Hf3Co2Au3 (P-62m), (10-10) surface, 18.0 Å film | HSE12s | theoretical band gap: 0.00 eV
Sr₂Ag₂In (P4/mbm) | HSE | theoretical band gap: 0.00 eV
NiPt₃O₈ (P3̄m1) | HSE12 | theoretical band gap: 2.46 eV
ZrTi₃Nb₃, thin film exposing the (001) face, film thickness ~15 Å, plane indexed on the ordered lattice | HSE12s | theoretical band gap: 0.00 eV